DFT results

LaIrAl₂(112̄0) surface (R3m), 10.9 Å thick film by GGA-PBEsol => surface energy 1.4 J/m²
C14 TaCo2 (P63/mmc) by DFT-LDA (remark: doubtful: it includes the strain energy of another functional's geometry) => E_form -0.2 eV per atom
B₈P₆SbAs (Amm2) by HSE06 hybrid DFT => average distance from Sb to its 4 nearest neighbors 2.181 Å
Ti₂CoGa(110) surface (P4/mmm), 3.9 Å thick film by r2SCAN meta-GGA => surface energy 1.8 J/m²
Pt₂In₃(101̄0) surface (P3̄m1), 3.9 Å thick film by GGA-PBEsol => E_vac − E_F 4.4 eV
TaTi2Sn2Se10 (C2/m), sheet, 2 layers by r²SCAN+D3(BJ)-ATM => E_vac − E_F 5.5 eV
GeTe₂(110) surface (I4̄2d), 16.4 Å thick film by HSE06 hybrid DFT => calculated band gap 0.5 eV [measured: GeTe2 (phase not stated): optical gap 0.7 eV (film, crystallised by annealing at 200 C, 100 nm thick, Tauc plot)]
Hf3ZrC4 (P4/mmm), neutral C vacancy (next to 5 Hf and 1 Zr), 32-atom cell, from the pure elements by r²SCAN+SOC (remark: doubtful: it includes the strain energy of another functional's geometry) => defect formation enthalpy ΔH_f 1.8 eV